Within r²SCAN, α-Na₂PtO₃ is found to have a calculated density of 7.18 g/cm3, a formation energy with respect to competing phases of 6 meV per atom and an E_coh per atom of 4.05 eV atom⁻¹. Cr8WMo7F48 (space group R-3) was studied in r2SCAN+U, where its calculated density equals 4.40 g/cm3 and its formation energy with respect to competing phases equals 0 meV per atom. Nb₂Ru₅Si₃ (space group R3̄m) was studied in r²SCAN, where its calculated density equals 9.31 g/cm3, its E_coh per atom equals 6.36 eV atom⁻¹ and its D(EF) equals 0.58 per eV per atom. Within r2SCAN+rVV10, EuO(NO₃) (space group Aem2) is found to have a calculated density of 5.13 g/cm3, a formation energy with respect to competing phases of -13 meV per atom and an E_coh per atom of 4.70 eV atom⁻¹. Dy₅SiS₅ (space group C2/m) was studied in r²SCAN, where its calculated density equals 6.37 g/cm3, its formation energy with respect to competing phases equals 0 meV per atom and its D(EF) equals 0.18 per eV per atom. Within r2SCAN+rVV10, NiAs-type platinum monobismuthide (space group P6₃/mmc) is found to have a calculated density of 14.79 g/cm3, a formation energy with respect to competing phases of -55 meV per atom, an E_coh per atom of 4.60 eV atom⁻¹ and a D(EF) of 0.44 per eV per atom. Nb3Au (space group Pm-3n) was studied in r2SCAN+rVV10, where its calculated density equals 11.22 g/cm3, its formation energy with respect to competing phases equals 4 meV per atom, its E_coh per atom equals 6.16 eV atom⁻¹ and its D(EF) equals 1.42 per eV per atom. W₃O₈ (space group Pbam) was studied in r2SCAN+U, where its calculated density equals 8.07 g/cm3, its formation energy with respect to competing phases equals 25 meV per atom and its D(EF) equals 0.07 per eV per atom. Within r2SCAN+U, SrLu₇W₈O₃₂ (space group P1) is found to have a calculated density of 9.50 g/cm3 and a formation energy with respect to competing phases of 29 meV per atom. Within r2SCAN+rVV10, Li2TeCl6 (space group P-31m) is found to have a calculated density of 2.84 g/cm3, a formation energy with respect to competing phases of 9 meV per atom and an E_coh per atom of 2.89 eV atom⁻¹. Ho2Pd2Pb (space group P4/mbm) was studied in r²SCAN, where its calculated density equals 11.37 g/cm3, its formation energy with respect to competing phases equals -43 meV per atom and its D(EF) equals 0.53 per eV per atom. Cu₂MgGeSe₄ (space group I4̄2m) was studied in r²SCAN, where its calculated density equals 4.96 g/cm3, its formation energy with respect to competing phases equals 18 meV per atom and its E_coh per atom equals 3.52 eV atom⁻¹. Within r²SCAN, Hf₃AlGe₅ (space group Amm2) is found to have a calculated density of 9.66 g/cm3, a formation energy with respect to competing phases of -1 meV per atom, an E_coh per atom of 5.18 eV atom⁻¹ and a D(EF) of 0.23 per eV per atom. Ca₃Ga₂P₄ (space group C2/c) was studied in r2SCAN+rVV10, where its calculated density equals 3.21 g/cm3, its formation energy with respect to competing phases equals -2 meV per atom and its E_coh per atom equals 4.04 eV atom⁻¹. As measured, Ca3Ga2P4 (C2/c) has a density of 3.174 g/cm³ (monoclinic, single crystal, 200 K, X-ray density). Within r²SCAN, Ca4LuO(BO3)3 (space group Cm) is found to have a calculated density of 3.99 g/cm3, a formation energy with respect to competing phases of 6 meV per atom and an E_coh per atom of 6.52 eV atom⁻¹. Ba₃IrO₅ (space group P4/mmm) was studied in r²SCAN, where its calculated density equals 7.55 g/cm3, its formation energy with respect to competing phases equals 25 meV per atom, its E_coh per atom equals 5.32 eV atom⁻¹ and its D(EF) equals 0.29 per eV per atom. Within r²SCAN, SrCaLaSbO₆ (space group P1̄) is found to have a calculated density of 5.52 g/cm3, a formation energy with respect to competing phases of 51 meV per atom and an E_coh per atom of 5.58 eV atom⁻¹. Within r2SCAN+rVV10, Ag₂SiSeS₂ (space group Cmc2₁) is found to have a calculated density of 4.84 g/cm3, a formation energy with respect to competing phases of 45 meV per atom and an E_coh per atom of 3.73 eV atom⁻¹. Pb2Zn(BO3)2 (space group C2/m) was studied in r²SCAN, where its calculated density equals 7.49 g/cm3, its formation energy with respect to competing phases equals 53 meV per atom and its E_coh per atom equals 5.25 eV atom⁻¹. HfTi₃N (space group C2/m) was studied in r²SCAN, where its calculated density equals 7.19 g/cm3, its formation energy with respect to competing phases equals 59 meV per atom, its E_coh per atom equals 5.88 eV atom⁻¹ and its D(EF) equals 0.51 per eV per atom. Within r²SCAN, CeCuSb2 (space group P4/nmm) is found to have a calculated density of 7.65 g/cm3, a formation energy with respect to competing phases of -10 meV per atom, an E_coh per atom of 4.02 eV atom⁻¹ and a D(EF) of 0.48 per eV per atom. ZnHf₃N₂ (space group P6₃/mmc) was studied in r²SCAN, where its calculated density equals 12.31 g/cm3, its formation energy with respect to competing phases equals 102 meV per atom, its E_coh per atom equals 6.37 eV atom⁻¹ and its D(EF) equals 0.54 per eV per atom. Within PBEsol, delta-titanium(III) nitride is found to have a calculated density of 5.53 g/cm3, a formation energy with respect to competing phases of -76 meV per atom and a D(EF) of 0.40 per eV per atom. Experiment gives TiN (Fm-3m) a density of 5.43 g/cm³ (face-centred cubic). Bi₃SbSe₆ (space group P2₁/m) was studied in r2SCAN+rVV10, where its calculated density equals 6.94 g/cm3, its formation energy with respect to competing phases equals 24 meV per atom and its E_coh per atom equals 3.04 eV atom⁻¹. ordered AlSb₀.₅As₀.₅ (space group I4̄2d) was studied in r2SCAN+rVV10, where its calculated density equals 4.04 g/cm3, its formation energy with respect to competing phases equals 18 meV per atom and its E_coh per atom equals 3.74 eV atom⁻¹. Ag₈Cu₈Hg₈FeGe₇S₃₂ (space group I4̄) was studied in r²SCAN, where its calculated density equals 5.54 g/cm3, its formation energy with respect to competing phases equals 17 meV per atom, its E_coh per atom equals 3.21 eV atom⁻¹ and its D(EF) equals 0.15 per eV per atom. Within HSE06, CaBiMg28Cr2O32 (space group Cm) is found to have a calculated density of 4.04 g/cm3 and a formation energy with respect to competing phases of 171 meV per atom. Gd2Si (space group I4/mcm) was studied in r²SCAN, where its calculated density equals 7.31 g/cm3, its formation energy with respect to competing phases equals 28 meV per atom, its E_coh per atom equals 4.86 eV atom⁻¹ and its D(EF) equals 0.42 per eV per atom. FeNi₈ (space group I4/mmm) was studied in r²SCAN, where its calculated density equals 9.13 g/cm3, its formation energy with respect to competing phases equals -3 meV per atom, its E_coh per atom equals 4.70 eV atom⁻¹ and its D(EF) equals 0.64 per eV per atom. ZrTi₂O₆ (space group P1) was studied in r2SCAN+U, where its calculated density equals 4.78 g/cm3 and its formation energy with respect to competing phases equals 31 meV per atom. When ZrTi2O6 (srilankite, Pbcn) is measured, the density is 4.77 g/cm³. Within r²SCAN, sodium monophosphide (NaP) (space group P2₁2₁2₁) is found to have a calculated density of 2.11 g/cm3 and an E_coh per atom of 2.74 eV atom⁻¹. Al₃₁SbN₃₂ (space group P4̄3m) was studied in r²SCAN, where its calculated density equals 3.42 g/cm3, its formation energy with respect to competing phases equals 95 meV per atom and its E_coh per atom equals 5.66 eV atom⁻¹.